| Compound | Theory | Remark | Result |
|---|---|---|---|
| non-crystalline In28Si8.1Ga2.3O61.6 | r2SCAN+rVV10 | a learned potential made the glass | density ρ 5.847 g cm⁻³; Young modulus 97.0 GPa; avg. CN of cations 5.21; average bond length d_avg 2.057 angstrom; ΔE_f -2.07 eV atom⁻¹ |
| amorphous In84Sn16 oxide | r2SCAN with HSE06's shift | a learned potential made the glass | real part of the refractive index at 633 nm 2.161 |
| non-crystalline Nb16.2La10.4Zr5.8O67.6 | r2SCAN+rVV10 | a learned potential made the glass | density ρ 5.150 g cm⁻³; Young modulus 81.9 GPa; avg. CN of cations 6.27; average bond length d_avg 2.196 angstrom; ΔE_f -3.30 eV atom⁻¹ |
| non-crystalline Hf26.7Ti6.7O66.7 | r2SCAN with HSE06's shift | a learned potential made the glass | calculated Tauc gap 4.37 eV; real part of the refractive index at 633 nm 2.154 |
| non-crystalline Al26.8Si5.4Hf3.4Y2.7O61.8 | r2SCAN+rVV10 | a learned potential made the glass | density ρ 3.928 g cm⁻³; Young modulus 144 GPa; avg. CN of cations 4.79; average bond length d_avg 1.877 angstrom; ΔE_f -3.27 eV atom⁻¹ |
| non-crystalline germanium-sulfur (36 at.% Ge and 64 at.% S) | r2SCAN meta-GGA | a learned potential made the glass | ε_s 7.24 |
| amorphous Ge5Se50Te45 | r2SCAN+rVV10 | a learned potential made the glass | density ρ 5.017 g cm⁻³; Young modulus 16.1 GPa; average number of nearest neighbors per atom 2.15; average bond length d_avg 2.572 angstrom; ΔE_f 0.0583 eV atom⁻¹ |
| amorphous In54Ga30Al16 oxide | r2SCAN+rVV10 | a learned potential made the glass | density ρ 5.964 g cm⁻³; Young modulus 116 GPa; avg. CN of cations 5.16; average bond length d_avg 2.039 angstrom; ΔE_f -2.06 eV atom⁻¹ |
| non-crystalline Si:H (61 at.% Si and 39 at.% H, mass density 2.115 g cm⁻³) | r2SCAN with HSE06's shift | a learned potential made the glass; this method failed a lab check: refractive index | real part of the refractive index at 633 nm 3.484 |
| non-crystalline Si33.5Al8.4O15.1N43 | r2SCAN meta-GGA | a learned potential made the glass | ε_s 7.88 |
| non-crystalline silicon-antimony-tellurium-sulfur (8 at.% Si, 22 at.% Sb, 63 at.% Te and 7 at.% S) | r2SCAN with HSE06's shift | a learned potential made the glass; this method failed a lab check: Tauc gap, between like materials | calculated Tauc gap 0.856 eV |
| non-crystalline Al18.6Ta15.3O66.1 | HSE06 hybrid DFT | a learned potential made the glass | calculated E_g including tail states 5.04 eV |
| amorphous As27Ge22Se51 | r2SCAN meta-GGA | a learned potential made the glass | ε_s 11.0 |
| non-crystalline Ta20.9Ti5.7Si3.3O70.1 | r2SCAN with HSE06's shift | a learned potential made the glass | calculated Tauc gap 4.45 eV; real part of the refractive index at 633 nm 2.062 |
| amorphous Si91Ti9 oxide | r2SCAN with HSE06's shift | a learned potential made the glass | real part of the refractive index at 633 nm 1.527 |
| non-crystalline Zr14Hf11.7Si7.7O66.7 | r2SCAN meta-GGA | a learned potential made the glass | ε_s 16.1 |
| amorphous Hf79La21 oxide | r2SCAN meta-GGA | a learned potential made the glass | ε_s 19.9 |
| amorphous Si17Ga6Se77 | a learned potential | - | density ρ 3.653 g cm⁻³; number of atoms per unit volume 31.54 atoms/nm³; average number of nearest neighbors per atom 2.478 |
| amorphous In63Zn32Ga5 oxide | r2SCAN+rVV10 | a learned potential made the glass | density ρ 6.456 g cm⁻³; Young modulus 104 GPa; avg. CN of cations 5.06; average bond length d_avg 2.100 angstrom; ΔE_f -1.72 eV atom⁻¹ |
| non-crystalline La18.5Al13.1Si6.9O61.4 | r2SCAN meta-GGA | a learned potential made the glass | ε_s 16.6 |
| non-crystalline germanium-antimony-tellurium (34 at.% Ge, 12 at.% Sb and 54 at.% Te) | r2SCAN+rVV10 | a learned potential made the glass | density ρ 5.617 g cm⁻³; Young modulus 25.5 GPa; average number of nearest neighbors per atom 2.84; average bond length d_avg 2.765 angstrom; ΔE_f 0.0483 eV atom⁻¹ |
| amorphous Si83Zr17 oxynitride with 82% N | r2SCAN+rVV10 | a learned potential made the glass | density ρ 3.457 g cm⁻³; Young modulus 202 GPa; avg. CN of cations 4.31; average bond length d_avg 1.827 angstrom; ΔE_f -1.50 eV atom⁻¹ |
| non-crystalline indium-tellurium-selenium (19 at.% In, 27 at.% Te and 54 at.% Se) | r2SCAN with HSE06's shift | a learned potential made the glass | real part of the refractive index at 1550 nm 3.678 |
| non-crystalline Si24.5Mg19.3O32N24.2 | r2SCAN with HSE06's shift | a learned potential made the glass | calculated Tauc gap 4.74 eV; real part of the refractive index at 633 nm 1.782 |